First-principles data

With r2SCAN+D3(BJ), we obtain for the neutral fluorine vacancy (site 1 of 6) in BaRh₂F₁₂ in P-1, #2 (supercell of 30 atoms) a M_tot per cell of 7 Bohr magnetons and a largest atomic spin magnetic moment of 1.044 Bohr magnetons.

Calculations on osmium incorporated on the uranium sublattice in double perovskite Ba₂UZnO₆ (1/4 substitution) with LDA+U yield a M_tot per cell of 2 Bohr magnetons and a largest atomic spin magnetic moment of 0.766 Bohr magnetons.

With GAM, we obtain for germanium incorporated on the indium sublattice in wolframite-type indium orthovanadate in P2/c, #13 (1/4 substitution) a M_tot per cell of 1.001 Bohr magnetons and a largest atomic spin magnetic moment of 1.025 Bohr magnetons.

Calculations on phosphorus incorporated on the oxygen sublattice (site 1 of 3) in Sr₂ZnO₃ in Pnma, #62 (1/24 substitution) with BLYP+D3(BJ) yield a M_tot per cell of 1 Bohr magnetons and a largest atomic spin magnetic moment of 0.536 Bohr magnetons.

Calculations on gadolinium incorporated on the barium sublattice in cubic barium tin oxide (7.14% Gd-doped) with GGA-PBEsol (remark: doubtful) yield a M_tot per cell of 6.999 Bohr magnetons and a largest atomic spin magnetic moment of 6.897 Bohr magnetons.

With GGA-PBEsol, we obtain for Sn substituting for Ga (site 2 of 3) in Ag3Ga2AlSe6 in I-4 (1 in 4) (remark: doubtful) a M_tot per cell of 0.229 Bohr magnetons and a largest atomic spin magnetic moment of 0.035 Bohr magnetons.

With r2SCAN+D3(BJ), we obtain for yttrium incorporated on the zirconium sublattice in ZrGe₂O₆ in C2/c, #15 (1/4 substitution) a M_tot per cell of 1 Bohr magnetons and a largest atomic spin magnetic moment of 0.256 Bohr magnetons.

Calculations on Ag substituting for In (site 1 of 2) in bixbyite In2O3 in Ia-3 (1 in 16) with GGA-PBEsol yield a M_tot per cell of 2 Bohr magnetons and a largest atomic spin magnetic moment of 0.714 Bohr magnetons.

Calculations on cadmium incorporated on the hafnium sublattice in tetragonal perovskite strontium hafnium oxide (1/6 substitution) with WC yield a M_tot per cell of 2 Bohr magnetons and a largest atomic spin magnetic moment of 0.338 Bohr magnetons.

With r²SCAN, we obtain for iron incorporated on the titanium sublattice in TiAu₂ in I4/mmm, #139 (1/9 substitution) (remark: doubtful) a M_tot per cell of 7.186 Bohr magnetons.

With r²SCAN, we obtain for a neutral Ag vacancy in Ca2AgO6At in R3 (40-atom cell) (remark: doubtful) a M_tot per cell of 0.333 Bohr magnetons and a largest atomic spin magnetic moment of 0.056 Bohr magnetons.

Calculations on the neutral selenium vacancy (site 2 of 2) in Hf₅S₈Se₂ in P3m1, #156 (supercell of 45 atoms) with LDA yield a M_tot per cell of 0.001 Bohr magnetons and a largest atomic spin magnetic moment of 0.000 Bohr magnetons.

Calculations on tellurium incorporated on the ruthenium sublattice in B20 ruthenium monosilicide (1/16 substitution) with TPSS (remark: doubtful: the moment doesn't fit the electron count, so bands are partly filled on this k-mesh) yield a M_tot per cell of 0.967 Bohr magnetons and a largest atomic spin magnetic moment of 0.093 Bohr magnetons.

With AM05, we obtain for a neutral Pt vacancy (site 3 of 4) in V2Pt9Au in P4/mmm (24-atom cell) (remark: doubtful) a M_tot per cell of 0.697 Bohr magnetons.

Calculations on antimony incorporated on the cadmium sublattice (site 3 of 3) in MgCd₆Te₇ in Cm, #8 (1/12 substitution) with r²SCAN yield a M_tot per cell of 1 Bohr magnetons and a largest atomic spin magnetic moment of 0.421 Bohr magnetons.

Calculations on a neutral chlorine antisite on the palladium site in PdSe₆Cl₂ in P2₁/c, #14 (supercell of 36 atoms) with MS-B86bl yield a M_tot per cell of 1.002 Bohr magnetons and a largest atomic spin magnetic moment of 0.177 Bohr magnetons.

With LDA, we obtain for Sn substituting for Sb (site 3 of 3) in Ga2AlAsSb2 in P2 (1 in 8) (remark: doubtful) a M_tot per cell of 0.215 Bohr magnetons and a largest atomic spin magnetic moment of 0.043 Bohr magnetons.

Calculations on arsenic incorporated on the selenium sublattice in yttrium selenide fluoride (YSeF) in P-6m2, #187 (5.56% As-doped) with r2SCAN0 yield a M_tot per cell of 1 Bohr magnetons and a largest atomic spin magnetic moment of 0.328 Bohr magnetons.

Calculations on copper incorporated on the zinc sublattice (site 1 of 2) in CdZn₄O₅ in I-4m2, #119 (1/20 substitution) with r²SCAN yield a M_tot per cell of 1 Bohr magnetons and a largest atomic spin magnetic moment of 0.660 Bohr magnetons.

With optB88-vdW, we obtain for phosphorus incorporated on the sulfur sublattice (site 2 of 2) in potassium bisulfide (KHS) in Pmc2₁, #26 (1/8 substitution) a M_tot per cell of 1 Bohr magnetons.

With rVV10, we obtain for vanadium incorporated on the hafnium sublattice in Hf₂ZrTiSe₈ in C2/m, #12 (1/8 substitution) (remark: doubtful: the moment doesn't fit the electron count, so bands are partly filled on this k-mesh) a M_tot per cell of 1.75 Bohr magnetons and a largest atomic spin magnetic moment of 1.472 Bohr magnetons.

Calculations on platinum incorporated on the nickel sublattice (site 2 of 2) in α-nickel(II) molybdate in C2/m, #12 (1/4 substitution) with PBEsol+SOC yield a M_tot per cell of 5.975 Bohr magnetons, a largest atomic spin magnetic moment of 1.508 Bohr magnetons and a magnitude of the largest atomic orbital magnetic moment of 0.177 Bohr magnetons.

Calculations on copper incorporated on the germanium sublattice in rutile germanium oxide in P4₂/mnm, #136 (1/8 substitution) with r2SCAN+D3(BJ) (remark: doubtful: the moment doesn't fit the electron count, so bands are partly filled on this k-mesh) yield a M_tot per cell of 0.508 Bohr magnetons and a largest atomic spin magnetic moment of 0.279 Bohr magnetons.

Calculations on gold incorporated on the tin sublattice in orthorhombic cadmium orthostannate (1/4 substitution) with r²SCAN (remark: doubtful) yield a M_tot per cell of 0.938 Bohr magnetons.